Task: estimate the HSE result for InGa3As3N in Pm.
Answer: alloy formation enthalpy from the Pm parent compounds InGa<sub>3</sub>As<sub>4</sub> and InGa<sub>3</sub>N<sub>4</sub> 98.96 meV per atom